formula & system & method & remark & energy of the initial state relative to the neutral passivated site alone and H2 in the gas [eV] & energy of the transition state relative to the neutral passivated site alone and H2 in the gas [eV] & energy of the final state relative to the neutral passivated site alone and H2 in the gas [eV] \\
\hline
threefold-coordinated Ga atom with one dangling bond and three N neighbours, near the interface between Al$_2$SiO$_5$ and GaN(0001) & 0.9 Å into the GaN from interface 1, the Ga face, (0001), of GaN against Al2SiO5, total charge 0, reaction: Ga-H + H′2 → Ga-H′ + HH′ & r2SCAN & one path at one site in one model; not checked against measurements & 0.98 & 1.91 & 1.25 \\
Si3≡C• dangling bond near the Al$_2$O$_3$/4H-SiC(0001) interface & 0.9 Å into the 4H-SiC from interface 2, the C face, (000-1), of 4H-SiC against Al2O3, total charge 0, reaction: C-H + H′2 → C-H′ + HH′ & r²SCAN+rVV10 & one path at one site in one model; the same calculation in HSE06 missed its lab check & 0.48 & 1.95 & 0.47 \\
an O dangling bond (backed by one Al) near the interface of amorphous Al2O3 on monolayer WSe2 & 1.1 Å into the amorphous Al2O3 from interface 2, total charge 0, reaction: O-H + H′2 → O-H′ + HH′ & r²SCAN+rVV10 & one path at one site in one model; not checked against measurements & -0.04 & 1.84 & -0.04 \\